First-principles data

formula & space group & case & functional & remark & result \\
\hline
Al$_3$Sc(111) slab with one Zr atom substituted at the Al site 2.5 Å below its Al/Sc-terminated surface & - & - & RPBE on rescaled rev-vdW-DF2 geometries & the same calculation in rev-vdW-DF2 missed its lab check on pure metals & substitution energy of Zr for Al relative to bulk Zr and bulk Al 0.87 eV; E$_{seg}$ (vs. equivalent site 4.9 Å deep, negative when this site is preferred) -0.16 eV \\
amorphous Al2O3 with 7.2 OH per nm² & - & surface O atom (bonded to 3 Al; accepting an H bond from O; 2.9 Å below the adsorbate-free surface's top heavy atom) beside intact adsorbed GaCl3, coverage 0.90 per nm² & PBEsol ΔSCF on r²SCAN+rVV10 geometries & its lab check passed, but had no case like this; one small patch, and a learned potential made the glass; the surface is metastable, as it has a lower form; a bond of the surface opens & O 1s BE (vs. E$_{vac}$ of the adsorbate-free surface, one-point calibration to experiment) 535.99 eV; O 1s binding energy shift relative to the substrate peak -0.06 eV \\
unsupported (100) nanosheet comprising 2 cationic layers of orthorhombic Pca21-Hf$_{0.5}$Zr$_{0.5}$O$_2$ & - & polar axis c, Hf and Zr in alternate planes, bare, faces named by its polarization as cut & r²SCAN+rVV10 & this method missed its lab check; the film left that phase as it relaxed, and what it became depends on the search & relative change in interlayer spacing from the bulk value for cation layers 1 and 2 (layer 1 at the positive face of the polarisation) 2.3 % \\
HBr-mediated Al–N bond scission in the AlN model cluster Al(OH)$_2$(H$_2$O)-NHAl(OH)$_2$(H$_2$O) in water & - & 3 further explicit waters, etchant at 1 mol/L, its parts already together, direct path with no adduct & LC-ωPBE-D3(BJ)/SMD//B3LYP-D4 & this method missed its lab check; the metal has fewer neighbors than in many solids, so may react far more easily than its film; the metal may hold too few waters; ωB97M-V's barriers on metals are below measured ones; forms with a further bridge, which can be much lower, were left out & Gibbs free energy barrier at 25 °C (largest rise from the reactants or any preceding minimum) 68.3 kJ mol⁻¹; lg(k/s⁻¹) per bond from Eyring theory at 25 °C and c(preassociated etchant) = 1 mol/L 0.8 \\
aqueous conversion of [Ag(H2O)5]⁺ (trigonal bipyramidal, singlet) to [Ag(H2O)4]⁺ (tetrahedral, singlet) & - & balanced by liquid water & LC-ωPBE-D3(BJ)/SMD//B3LYP-D4 with no outer waters & not checked against measurements; a structure keeps a stray imaginary mode & ΔG⦵ at 25 °C -5.5 kJ mol⁻¹ \\
amorphous gallium zinc oxide with an atomic Ga:Zn ratio of 1:2 & - & O vacancy (charge +1; the missing O was bonded to 2 Ga and 2 Zn; nearest metals Zn at 1.7 Å, Ga at 1.8 Å, Ga at 2.2 Å, Zn at 2.9 Å and Ga at 3.6 Å) & HSE06 & not checked against measurements; a learned potential made the glass & E$_q$ − ½(E_(q−1) + E_(q+1)) (> 0: charge state q never stable) 0.85 eV \\
rutile TiO$_2$ with 2 Ti replaced by Al and 1 oxygen vacancy in a supercell of 16 formula units & - & lowest arrangement found, (101) film at -2% biaxial strain, space group P1 & DD-PBE0 on r²SCAN+rVV10 geometries & not checked against measurements; the rutile cell can't hold a distortion that may lower it; for one orientation of the dopants & calculated energy gap 3.3 eV \\
low-density non-crystalline InGaZnO$_4$ (mass density 5.24 g/cm³) & - & O atom (of a hydroxyl; neighbours Zn at 1.95 Å (which has 4 O), In at 2.19 Å (6 O); H at 0.963 Å; 0.96 Å from the defect) at interstitial H (charge -1; as a hydroxyl; nearest metals Zn at 2.5 Å, Ga at 2.7 Å, In at 2.9 Å, Ga at 3.3 Å and Ga at 3.6 Å) & HSE06 on r²SCAN geometries & such values missed their lab check; a learned potential made the glass; metals trap two of the electrons, and in HSE06 such forms are almost never as stable as charge +1; includes a lasting rearrangement of the glass & nuclear quadrupole coupling constant C_Q of ¹⁷O -7.48 MHz; EFG asymmetry parameter η 0.87 \\
wurtzite Al$_{0.75}$Sc$_{0.25}$N co-doped with Ca (4.17% of cation sites) and Zr (4.17% of cation sites) & - & stress-free, one quasi-random Al32Sc12Zr2Ca2N48 cell & r²SCAN+rVV10 & - & ε$_⊥$(0) relative to c at fixed strain 9.62; clamped static relative permittivity along the c axis 13.05 \\
hydroxylated (0001) slab of hexagonal La$_2$O$_3$ (OH coverage: 10.0 nm⁻²) & - & surface O atom (bonded to 4 La; 3.4 Å below the adsorbate-free surface's top heavy atom) beside the adsorbed product of the step O-H* + MoO2Cl2 → O-MoO2Cl* + HCl, coverage 0.83 per nm² & HSE06 ΔSCF on r²SCAN+rVV10 geometries & its lab check passed, but had no case like this; one of several forms of this termination; the surface is metastable, as it has a lower form; the product may have lower forms; a little less sure, as it converged slowly & O 1s BE (vs. E$_{vac}$ of the adsorbate-free surface, one-point calibration to experiment) 531.41 eV \\
SiCl2 adsorbed on α-cristobalite SiO2(101) with 2.4 OSiMe3 and 2.4 OH per nm² & - & coverage 0.61 per nm², intact & r²SCAN+rVV10 & distant slab atoms move, so it may depend on the cell's size; one of several forms of this termination; at best metastable, as a reacted form is lower in r2SCAN+rVV10 & shortest bond from adsorbate Si to surface O 2.03 Å; shortest O-H···Cl hydrogen bond length, from surface H to acceptor Cl 2.50 Å; largest Si-Cl bond length change, adsorbed minus free molecule 0.076 Å \\
C overlayer of adatoms on Al-terminated Al$_3$Ti(110) & - & 1.4 nm² cell & rev-vdW-DF2 & the surface itself rearranges; lies above a mixture of thinner and denser layers in rev-vdW-DF2 & work function for an areal density of 2.1 adsorbates per nm² 4.11 eV; work function for an areal density of 4.3 adsorbates per nm² 4.10 eV; mean Bader charge per adsorbate at 4.3 per nm² -2.66 e \\
SiCl₂CH₂CHCH₂* → SiClCH₂CHCH₂* + Cl* on the Si-terminated CoSi₂(111) surface & - & - & r²SCAN+rVV10//rev-vdW-DF2 & not checked against measurements & Δ$_r$E for separately adsorbed species 0.14 eV \\
atomic P adlayer on Si-terminated tetragonal MoSi$_2$(112) & - & 1.24 nm² cell & RPBE//rev-vdW-DF2 & not checked against measurements; the surface itself rearranges; at best metastable in rev-vdW-DF2; may be far too high, as forms that rebuild the surface were set aside & mean reaction energy per adsorbate for forming the adlayer from PH$_3$(g) and H$_2$(g), at 16.9 nm⁻² 0.21 eV \\
4-formula-unit SrTiO$_3$ perovskite supercell with 1 La substituted for Sr and 1 Al for Ti & - & lowest arrangement found, (111) film at -2% biaxial strain, space group P1 & HSE06 on r²SCAN+rVV10 geometries & not checked against measurements; for one orientation of the dopants & calculated energy gap 3.6 eV \\
unsupported (110) nanosheet comprising 4 cationic layers of orthorhombic Pca21-ZrO$_2$ & - & polar axis c, bare & r²SCAN+rVV10 & not checked against measurements & interlayer separation Δz between cation planes 1 and 2 (plane 1 at the surface, two-face average) 1.236 Å; interlayer separation Δz between cation planes 2 and 3 (plane 1 at the surface, two-face average) 2.379 Å \\
RuAl(110) slab, initially bare, with O surface coverage of 23.9 atoms per square nanometre & - & reaction 1/2 O2(g) → O(surface), 1.00 nm² cell & r²SCAN+rVV10 & this method missed its lab check; a rebuilt layer, which a real surface needn't reach; r2SCAN+rVV10's magnetism here may be an artefact & average ΔE of reaction over the coverage range from zero to the present coverage -3.93 eV; mean energy change of the reaction on going from 16.0 nm⁻² to this coverage -3.79 eV \\
GaCl(AsH$_3$)⁻ + Cl dissociation channel of electron attachment to an isolated GaCl$_2$(AsH$_3$) molecule & - & - & PBE0-D3(BJ)//ωB97X-D3(BJ) & not checked against measurements & thermochemical onset at 0 K 2.03 eV \\
the reaction Rh(cyclo[CH2CHCHCHCHCH])* → Rh* + cyclo[CH2CHCHCHCHCH]* on Rh(211) & - & - & rev-vdW-DF2 & this method missed its lab check & E$_{TS}$ − E$_{IS}$, with the adsorbed reactant as initial state 0.62 eV \\
(001)-oriented monoclinic HfO$_2$ after surface hydroxylation (7.6 × 10¹⁴ OH/cm² in bridging sites) & - & surface O atom (bonded to 2 Hf, and to Hf of the adsorbate; 0.2 Å below the adsorbate-free surface's top heavy atom) beside the adsorbed product of the step O-H* + HfCl4 → O-HfCl3* + HCl, coverage 0.95 per nm² & HSE06 ΔSCF on r²SCAN+rVV10 geometries & its lab check passed, but had no case like this; the product may have lower forms & O 1s BE (vs. E$_{vac}$ of the adsorbate-free surface, one-point calibration to experiment) 535.50 eV; O 1s binding energy shift relative to the substrate peak 0.19 eV \\
Cu & Fm-3m & H trapped at a vacancy & PBEsol on rescaled r²SCAN geometries & not checked against measurements & common logarithm of the vacancy content per matrix atom that puts half of the H in H–vacancy complexes at 100 °C -4.4; common logarithm of the vacancy content per matrix atom that puts half of the H in H–vacancy complexes at 400 °C -2.8; common logarithm of the vacancy content per matrix atom that puts half of the H in H–vacancy complexes at 800 °C -2.1 \\
reaction CHF=CH(g) + e⁻ → C$_2$HF(g) + H⁺(g) + 2e⁻ & - & parent molecule: 2-fluorovinyl radical & r²SCAN-D4//ωB97X-D3(BJ) & not checked against measurements & thermochemical onset at 0 K 15.92 eV \\
α-PbO2-type TiO2 with 4 Ga for Ti and 2 O vacancies in 8 formula units & - & lowest arrangement found, stress-free & PBEsol & the same calculation in r2SCAN+rVV10 missed its lab check; the rutile cell is probably only metastable; the α-PbO2-type cell is probably only metastable; the α-PbO2-type cell is partly reconstructed; these methods wrongly put other TiO2 phases below rutile; the α-PbO2-type cell's phonons weren't tested & relative energy (rutile = 0) -188.5 meV per formula unit \\
C at the symmetric Σ9 (114)[1-10] tilt GB in W (bcc) & - & 1.17 solute atoms per nm² & RPBE & the same calculation in r2SCAN missed its lab check & segregation energy at the most stable site, relative to the most stable site in bulk W (negative = bound) -2.90 eV \\